Compound  Symmetry  Method  Result
RuNiAl2  P4/mmm  DFT-r2SCAN  elastic constant C13 121.7 GPa; elastic constant C33 352.5 GPa; elastic constant C44 119.6 GPa
rhombohedral Na₄HgAs₂  R-3m, #166  DFT-PBEsol  elastic constant C13 9.29 GPa; elastic constant C33 56.13 GPa; elastic constant C44 5.21 GPa; Poisson's ratio (Hill average) 0.291; longitudinal speed of sound in a polycrystal 3.103 km/s; transverse speed of sound in a polycrystal 1.686 km/s
rhombohedral PbGeSi₄N₈  R3m, #160  GFN1-xTB (tight binding)  elastic constant C13 96.79 GPa; elastic constant C33 361.1 GPa; elastic constant C44 140.4 GPa
Cu2HgHfS4  I-42m  DFT-PBE  elastic constant C13 57.62 GPa; elastic constant C33 83.62 GPa; elastic constant C44 18.90 GPa; Poisson's ratio (Hill average) 0.384; longitudinal speed of sound in a polycrystal 3.808 km/s; transverse speed of sound in a polycrystal 1.651 km/s
trigonal Zn₂PI  P3m1, #156  DFT (LDA)  elastic constant C13 11.95 GPa; elastic constant C33 63.25 GPa; elastic constant C44 6.79 GPa
tetragonal ordered Ge₀.₂Si₀.₈C  I-4m2, #119  DFT-PBE  elastic constant C13 123.0 GPa; elastic constant C33 364.8 GPa; elastic constant C44 226.0 GPa
SnSi4C5  I-4  GFN1-xTB (tight binding)  elastic constant C13 139.4 GPa; elastic constant C33 303.0 GPa; elastic constant C44 157.3 GPa; Poisson's ratio (Hill average) 0.242; Vickers hardness (empirical estimate) 18.16 GPa; longitudinal speed of sound in a polycrystal 9.208 km/s
trigonal ordered HfS₀.₅Se₁.₅  P3m1, #156  rev-vdW-DF2  elastic constant C13 10.37 GPa; elastic constant C33 40.78 GPa; elastic constant C44 11.43 GPa; Poisson's ratio (Hill average) 0.223
IrNi  P4/mmm  DFT-r2SCAN  elastic constant C13 243.1 GPa; elastic constant C33 364.0 GPa; elastic constant C44 201.8 GPa; Poisson's ratio (Hill average) 0.296; longitudinal speed of sound in a polycrystal 5.401 km/s; transverse speed of sound in a polycrystal 2.907 km/s
MgGeN2  R-3m  DFT-PBEsol  elastic constant C13 53.73 GPa; elastic constant C33 433.2 GPa; elastic constant C44 131.2 GPa; Poisson's ratio (Hill average) 0.193; longitudinal speed of sound in a polycrystal 8.557 km/s; transverse speed of sound in a polycrystal 5.280 km/s
rhombohedral ordered In₀.₅GaAl₀.₅O₃  R3, #146  DFT-PBE  elastic constant C13 99.88 GPa; elastic constant C33 290.1 GPa; elastic constant C44 70.33 GPa; Poisson's ratio (Hill average) 0.300; longitudinal speed of sound in a polycrystal 7.030 km/s; transverse speed of sound in a polycrystal 3.756 km/s
rhombohedral ordered Mg₀.₅Zn₀.₅Se  R3m, #160  DFT-PBE  elastic constant C13 30.98 GPa; elastic constant C33 90.80 GPa; elastic constant C44 16.77 GPa
trigonal Ga₂AlPAs₂  P3m1, #156  DFT-PBEsol  elastic constant C13 36.99 GPa; elastic constant C33 151.2 GPa; elastic constant C44 39.13 GPa; Poisson's ratio (Hill average) 0.254; Vickers hardness (empirical estimate) 6.731 GPa; longitudinal speed of sound in a polycrystal 5.542 km/s
rhombohedral Li₂HfWO₆  R3, #146  DFT-PBE  elastic constant C13 78.22 GPa; elastic constant C33 247.8 GPa; elastic constant C44 90.22 GPa; Poisson's ratio (Hill average) 0.219; longitudinal speed of sound in a polycrystal 5.661 km/s; transverse speed of sound in a polycrystal 3.394 km/s
tetragonal ordered In₀.₅Al₀.₅N  P-4m2, #115  DFT-PBEsol  elastic constant C13 136.4 GPa; elastic constant C33 222.5 GPa; elastic constant C44 110.0 GPa; Poisson's ratio (Hill average) 0.295; Vickers hardness (empirical estimate) 11.90 GPa; longitudinal speed of sound in a polycrystal 7.013 km/s
tetragonal ZrZn₂Ga  P4/mmm, #123  DFT-PBEsol  elastic constant C13 70.15 GPa; elastic constant C33 189.3 GPa; elastic constant C44 81.44 GPa; Poisson's ratio (Hill average) 0.235; longitudinal speed of sound in a polycrystal 5.326 km/s; transverse speed of sound in a polycrystal 3.136 km/s